Simulation summary

With DD-PBE0 on HSE06 geometries, we obtain for fluorine replacing oxygen neighboring lanthanum replacing hafnium in monoclinic hafnium oxide (charge +1, spin 1/2, on the O site with 3 Hf at a mean 2.08 Å, about C1 symmetry, nucleus: Hf with 7 O at 2.03 to 2.23 Å, 3.11 Å from the atom with the most spin) a site spin magnetisation (Voronoi-cell integration) of -0.004 electrons.
With DD-PBE0 on HSE06 geometries, we obtain for P on C's site next to Sc on Si's site in 4H-SiC in P63mc (4H polytype, charge +1, spin 1/2, on the quasi-cubic site of C and the quasi-cubic site of Si, about Cs symmetry, nucleus: Sc with 4 C at 2.07 to 2.37 Å and 1 P at 2.43 Å, part of the defect, 2.14 Å from the atom with the most spin) a site spin magnetisation (Voronoi-cell integration) of 0.092 electrons.